Formula & Space group & Case & Theory & Remark & Result \\
\hline
w-aluminum nitride & - & point defect Fe_Al, charge -1, spin 2, about Cs symmetry, nucleus: Fe with 4 N at 2.02 to 2.08 Å, part of the defect and with the most spin & DD-PBE0 on HSE06 geometries & - & net spin on the atom (in its Voronoi cell) 3.611 electrons \\
bixbyite indium(III) oxide & No. 206 & Zn_In-N_O associate, charge +1, spin 1/2, on the In site with 6 O at a mean 2.19 Å, about C1 symmetry, nucleus: In with 5 O at 2.12 to 2.24 Å and 1 N at 2.29 Å, 2.29 Å from the atom with the most spin & DD-PBE0 on HSE06 geometries & - & net spin on the atom (in its Voronoi cell) -0.002 electrons \\
beta-Si3N4 & P63/m & Sc on Si's site, charge 0, spin 1/2, about Cs symmetry, nucleus: Si with 4 N at 1.71 to 1.74 Å, 1.74 Å from the atom with the most spin, the higher in isotropic coupling's size of 2 such & hybrid DFT (HSE06) & - & net spin on the atom (in its Voronoi cell) 0.000 electrons; net s spin on the atom (in its PAW sphere) -0.003 electrons; net p spin on the atom (in its PAW sphere) -0.007 electrons; net d spin on the atom (in its PAW sphere) 0.005 electrons \\
c-silicon & - & point defect Ag_Si, charge +1, spin 1, about Cs symmetry, nucleus: Si with 4 Si at 2.34 to 2.38 Å, 6.09 Å from the atom with the most spin & PBEsol on HSE06 geometries & the ground state is unsure & net spin on the atom (in its Voronoi cell) 0.020 electrons \\
3C-SiC & F-43m & Al on Si's site next to B on Si's site, 3C polytype, charge -1, spin 1/2, about Cs symmetry, nucleus: C with 4 Si at 1.88 to 1.89 Å, 2.97 Å from the atom with the most spin, mean of 2 alike & r2SCAN on HSE06 geometries & - & net spin on the atom (in its Voronoi cell) 0.039 electrons \\
monoclinic hafnia & No. 14 & Ti_Hf-Si_Hf associate, charge -1, spin 1/2, about C1 symmetry, nucleus: Si with 4 O at 1.65 to 1.73 Å and 1 Ti at 2.83 Å, part of the defect, 2.83 Å from the atom with the most spin & PBEsol on HSE06 geometries & - & net spin on the atom (in its Voronoi cell) 0.003 electrons \\
zinc-blende gallium phosphide & - & Cd_Ga-Cd_Ga associate, charge -1, spin 1/2, about C2v symmetry, nucleus: P with 4 Ga at 2.35 to 2.36 Å, 3.74 Å from the atom with the most spin, mean of 4 alike & r2SCAN on HSE06 geometries & - & net spin on the atom (in its Voronoi cell) 0.018 electrons \\
anatase TiO2 & I41/amd & Ni on Ti's site, charge -2, spin 1, about D2d symmetry, nucleus: Ti with 6 O at 1.86 to 2.03 Å, 2.99 Å from the atom with the most spin, mean of 4 alike & DD-PBE0 on HSE06 geometries & - & net spin on the atom (in its Voronoi cell) 0.002 electrons \\